{"formula": "w-AlN", "case": "Al-site Ge complexed with N-site S (GeAl–SN), charge +1, spin 1/2, about Cs symmetry, nucleus: S with 3 Al at 2.23 to 2.27 Å and 1 Ge at 2.34 Å, part of the defect, 2.34 Å from the atom with the most spin", "xc": "HSE", "remark": "this charge is never the stable one", "CQ(³³S) [MHz]": -6.04, "η_EFG": 0.03, "atomic spin population (Voronoi partitioning) [electrons]": -0.004, "local p-channel spin population (PAW-sphere projection) [electrons]": -0.003}
{"formula": "zinc-blende AsGa", "sg": "F-43m, No. 216", "case": "As-site S complexed with a vacant Ga site (SAs–VGa), charge -1, spin 1/2, about Cs symmetry, nucleus: S with 3 Ga at 2.37 Å, part of the defect, 3.93 Å from the atom with the most spin", "xc": "r2SCAN on HSE06 geometries", "CQ(³³S) [MHz]": 19.3, "atomic spin population (Voronoi partitioning) [electrons]": 0.004}
{"formula": "monoclinic HfO2", "sg": "P21/c", "case": "S on O's site next to W on Hf's site, charge +1, spin 1/2, on the O site with 4 Hf at a mean 2.20 Å, about C1 symmetry, nucleus: S with 1 W at 2.27 Å and 3 Hf at 2.44 to 2.50 Å, part of the defect, 2.27 Å from the atom with the most spin", "xc": "HSE", "CQ(³³S) [MHz]": -9.59, "η_EFG": 0.43, "atomic spin population (Voronoi partitioning) [electrons]": 0.032, "l = 0 projected spin population in the atom's PAW sphere [electrons]": -0.002, "local p-channel spin population (PAW-sphere projection) [electrons]": -0.001, "atomic d spin population ρd (PAW sphere) [electrons]": 0.010}
{"formula": "C", "sg": "Fd-3m", "case": "S on C's site next to interstitial H, charge 0, spin 1/2, about Cs symmetry, nucleus: S with 1 H at 1.28 Å and 4 C at 1.71 to 1.78 Å, part of the defect and with the most spin", "xc": "PBEsol on HSE06 geometries", "CQ(³³S) [MHz]": -8.72, "atomic spin population (Voronoi partitioning) [electrons]": 0.263}
{"formula": "beta-Ga2O3", "sg": "C2/m", "case": "S on O's site next to a vacancy of O, charge +1, spin 1/2, on the O site with 3 Ga at a mean 1.91 Å and the O site with 3 Ga at a mean 1.91 Å, about C1 symmetry, nucleus: S with 3 Ga at 2.19 to 2.37 Å, part of the defect, 2.78 Å from the atom with the most spin", "xc": "r2SCAN on HSE06 geometries", "remark": "this charge is never the stable one", "CQ(³³S) [MHz]": 6.36, "atomic spin population (Voronoi partitioning) [electrons]": 0.076}